Calculated properties

reaction of adsorbed TaBr5 with adsorbed Si to form adsorbed TaBr4 and adsorbed SiBr on the Si-terminated (10-12) facet of TaSi2 by r2SCAN+rVV10//rev-vdW-DF2 (remark: the same calculation in rev-vdW-DF2 missed its lab check; the barrier may be far too high, as the path may not begin at the reactant's lowest pose) → barrier height from the separately adsorbed reactants 1.26 eV
reaction of adsorbed acac with adsorbed O to give adsorbed CH3C(O)CHC(CH2)O and OH on Ru(10-15), acac: acetylacetonate by rev-vdW-DF2 (remark: this method missed its lab check) → barrier height from the separately adsorbed reactants 1.38 eV
reaction W(N(CH3)2)* + H* → W* + HN(CH3)2* on Si-terminated tetragonal WSi2(112) by RPBE//rev-vdW-DF2 (remark: only an estimate, as no saddle converged) → barrier height from the separately adsorbed reactants 1.85 eV
the reaction Rh(acac)2* + H* → Rh(acac)* + Hacac* on Rh(211), Hacac: acetylacetone (enol), acac: acetylacetonate by rev-vdW-DF2 (remark: this method missed its lab check; only an estimate, as no saddle converged) → barrier height from the separately adsorbed reactants 1.63 eV
Co(CH2CHCH2)* + H* → Co* + CH3CHCH2* on the silicon-terminated (111) surface of CoSi2 by RPBE//rev-vdW-DF2 (remark: the saddle is only one stage's, and another may be higher; DFT didn't follow the whole path) → barrier height from the separately adsorbed reactants 1.31 eV
reaction Al(C2H5)* + H* → Al* + C2H6* on Al/Co-terminated CoAl(110) by r2SCAN+rVV10//rev-vdW-DF2 (remark: the same calculation in rev-vdW-DF2 missed its lab check; the slab's lower magnetic state isn't used) → barrier height from the separately adsorbed reactants 1.95 eV
reaction H2* + O* → OH* + H* on Mo/N-terminated β-Mo2N(001) by r2SCAN+rVV10//rev-vdW-DF2 (remark: the same calculation in rev-vdW-DF2 missed its lab check) → barrier height from the separately adsorbed reactants 0.58 eV
surface reaction Ti(NH)F2(ads) + H(ads) → Ti(NH)F(ads) + HF(ads) on N/Ti-terminated TiN(100) by RPBE//rev-vdW-DF2 (remark: freeing the products takes more than this barrier; a reactant or product has no intact minimum) → barrier height from the separately adsorbed reactants 1.95 eV
the reaction Ir(MeCp)(cod)* + H* → Ir(cod)* + MeCpH* on Ir(211), MeCpH: 1-methylcyclopentadiene, cod: 1,5-cyclooctadiene by optB88-vdW//rev-vdW-DF2 (remark: the same calculation in rev-vdW-DF2 missed its lab check; a much lower path may exist) → barrier height from the separately adsorbed reactants 1.42 eV
the reaction PhMe* + O* → cyclo[C(CH2)CHCHCHCHCH]* + OH* on Mo(110) by optB88-vdW//rev-vdW-DF2 (remark: the same calculation in rev-vdW-DF2 missed its lab check) → barrier height from the separately adsorbed reactants 1.25 eV
CH3C(CH)CH2* + O* → CH3C(CH)CH* + OH* on W(110) by optB88-vdW//rev-vdW-DF2 (remark: the same calculation in rev-vdW-DF2 missed its lab check) → barrier height from the separately adsorbed reactants 1.31 eV
the reaction Al(CH3)3* + TiBr4* → Al(CH3)3Br* + TiBr3* on Al-terminated Al3Ti(110) by r2SCAN+rVV10//rev-vdW-DF2 (remark: the same calculation in rev-vdW-DF2 missed its lab check; may include the slab's own magnetism; the program warned about an electronic state) → barrier height from the separately adsorbed reactants 1.27 eV
the reaction ZrI4* + SiCl3* → ZrI3* + SiCl3I* on Si-terminated ZrSi2(021) (axes c < a < b) by rev-vdW-DF2 (remark: this method missed its lab check; close to its periodic image, so may depend on the cell's size; the top lies below the separated reactants or products) → barrier height from the separately adsorbed reactants 0.66 eV
surface reaction Si3H8(ads) + Cl(ads) → SiH3SiH2SiH2(ads) + HCl(ads) on Si-terminated IrSi(011) (lattice parameters b < a < c) by r2SCAN+rVV10//rev-vdW-DF2 (remark: the same calculation in rev-vdW-DF2 missed its lab check; only an estimate, as no saddle converged; further bonds break past the saddle) → barrier height from the separately adsorbed reactants 0.18 eV
reaction Ta(N(CH3)2)* + H* → Ta* + HN(CH3)2* on Al-terminated Al3Ta(110) by optB88-vdW//rev-vdW-DF2 (remark: the same calculation in rev-vdW-DF2 missed its lab check; the saddle is only one stage's, and another may be higher; DFT didn't follow the whole path) → barrier height from the separately adsorbed reactants 1.05 eV
the reaction MoI4* + SiI3* → MoI3* + SiI4* on Si-terminated Mo5Si3(110) by rev-vdW-DF2 (remark: this method missed its lab check; close to its periodic image, so may depend on the cell's size; the saddle is only one stage's, and another may be higher; DFT didn't follow the whole path) → barrier height from the separately adsorbed reactants 1.92 eV
reaction NiCl2* + SiCl3* → NiCl* + SiCl4* on Ni-terminated δ-Ni2Si(100) (axes b < a < c) by r2SCAN+rVV10//rev-vdW-DF2 (remark: the same calculation in rev-vdW-DF2 missed its lab check; further bonds break past the saddle) → barrier height from the separately adsorbed reactants 1.39 eV
reaction of adsorbed AlH(CH3)2 with adsorbed TiI4 to give adsorbed AlH(CH3)2I and adsorbed TiI3 on Al-terminated γ-TiAl(110) by RPBE//rev-vdW-DF2 (remark: may include the slab's own magnetism; an adsorbed state has a lower form, perhaps behind a barrier; close to its periodic image, so may depend on the cell's size; only an estimate, as no saddle converged; the top lies below the separated reactants or products) → barrier height from the separately adsorbed reactants -0.64 eV
reaction Mo(Cp)* + H* → Mo* + CpH* on Si-terminated hexagonal MoSi2(10-11) by rev-vdW-DF2 (remark: this method missed its lab check; only an estimate, as no saddle converged) → barrier height from the separately adsorbed reactants 3.12 eV
surface reaction NiHCl(ads) + H(ads) → NiCl(ads) + H2(ads) on Al/Ni-terminated NiAl(110) by r2SCAN+rVV10//rev-vdW-DF2 (remark: the same calculation in rev-vdW-DF2 missed its lab check) → barrier height from the separately adsorbed reactants 1.29 eV
CH3NC(CH3)NCH* + O* → CH3NC(CH3)NC* + OH* on Cu(111) by rev-vdW-DF2 (remark: this method missed its lab check) → barrier height from the separately adsorbed reactants 0.84 eV
surface reaction NH3(ads) + Cl(ads) → NH2(ads) + HCl(ads) on Al/Sc-terminated Al3Sc(111) by r2SCAN+rVV10//rev-vdW-DF2 (remark: the same calculation in rev-vdW-DF2 missed its lab check) → barrier height from the separately adsorbed reactants 1.57 eV
reaction Ru(acac)* + H* → Ru* + Hacac* on Al-terminated RuAl(100), Hacac: acetylacetone (enol), acac: acetylacetonate by RPBE//rev-vdW-DF2 (remark: the barrier may be far too high, as the path may not begin at the reactant's lowest pose; only an estimate, as no saddle converged) → barrier height from the separately adsorbed reactants 1.73 eV
conversion of adsorbed TiBr4 and adsorbed SiCl3 into adsorbed TiBr3 and adsorbed SiBrCl3 on Si-terminated C54-TiSi2(111) by r2SCAN+rVV10//rev-vdW-DF2 (remark: the same calculation in rev-vdW-DF2 missed its lab check; close to its periodic image, so may depend on the cell's size; further bonds break past the saddle) → barrier height from the separately adsorbed reactants 1.79 eV
reaction NH* + O* → OH* + N* on N-terminated ε-TaN(10-11) by optB88-vdW//rev-vdW-DF2 (remark: the same calculation in rev-vdW-DF2 missed its lab check; a much lower path may exist) → barrier height from the separately adsorbed reactants 2.18 eV
the reaction NiCp2* + H* → Ni(Cp)* + CpH* on Ni/Si-terminated NiSi(111) by RPBE//rev-vdW-DF2 (remark: the surface itself rearranges; the saddle is only one stage's, and another may be higher; DFT didn't follow the whole path) → barrier height from the separately adsorbed reactants 1.94 eV
reaction Pt(acac)2* + H* → Pt(acac)* + Hacac* on Si-terminated PtSi(011) (axes b < a < c), Hacac: acetylacetone (enol), acac: acetylacetonate by rev-vdW-DF2 (remark: this method missed its lab check; a much lower path may exist; DFT didn't follow the whole path) → barrier height from the separately adsorbed reactants 1.23 eV
the reaction RhCl2* + H* → RhCl* + HCl* on Al/Rh-terminated RhAl(110) by r2SCAN+rVV10//rev-vdW-DF2 (remark: the same calculation in rev-vdW-DF2 missed its lab check; only an estimate, as no saddle converged; the top lies below the separated reactants or products) → barrier height from the separately adsorbed reactants 1.90 eV
CH3CH(CH3)NCHCNC(CH3)CH3* + O* → CH3CH(CH3)NCHCNC(CH2)CH3* + OH* on Ni(111) by optB88-vdW//rev-vdW-DF2 (remark: the same calculation in rev-vdW-DF2 missed its lab check) → barrier height from the separately adsorbed reactants 0.86 eV
surface step Al(CH3)3* + CuCl* → Al(CH3)3Cl* + Cu* on the aluminum-terminated (001) face of θ-CuAl2 by RPBE//rev-vdW-DF2 → barrier height from the separately adsorbed reactants 0.40 eV